Calculated properties

When CdZnGeO4 (Cm) is calculated with PBEsol0, the calculated largest spacing between adjacent energy levels near the Fermi level is 2.943 eV and the calculated energy gap between occupied and unoccupied states is 2.943 eV.